According to HSE06, Zn$_6$STe$_5$ (P3m1) (under biaxial strain of +3% in the (10$\bar{1}$0) plane, other dimensions fixed) has a calculated lowest direct band-gap energy E$_{dir}$ of 1.220 eV, a strain energy per atom of 16.84 meV/atom and an average in-plane stress (tensile positive) of 3.134 GPa. According to mBEEF, MgCdZn$_5$O$_7$ (R3m) (remark: doubtful: the differences between the cells may be largely numerical noise or rounding) has a calculated lowest direct band-gap energy E$_{dir}$ of 1.125 eV. At the B3PW91 level, C$_{14}$H$_{10}$N$_2$ (P2$_1$/c) (0.5 GPa) shows a calculated lowest direct band-gap energy E$_{dir}$ of 3.804 eV. At the DD-r2SCANH level, C17H13F3O5S (P-1) shows a calculated lowest direct band-gap energy E$_{dir}$ of 3.785 eV. At the MGGAC level, Ag$_2$HgSiS$_4$ (Pmn2$_1$) shows a calculated lowest direct band-gap energy E$_{dir}$ of 1.439 eV. At the optB88-vdW level, Sr$_2$Al$_2$Te$_5$ (P$\bar{3}$m1) shows a calculated lowest direct band-gap energy E$_{dir}$ of 0.167 eV. At the HSEsol level, CaMg$_5$As$_4$ (P$\bar{3}$m1) ((0001) in-plane biaxial strain of -1%) shows a calculated lowest direct band-gap energy E$_{dir}$ of 2.054 eV. According to M06-2X, Cd$_2$Al$_3$GaSe$_8$ (C2) has a calculated lowest direct band-gap energy E$_{dir}$ of 5.401 eV.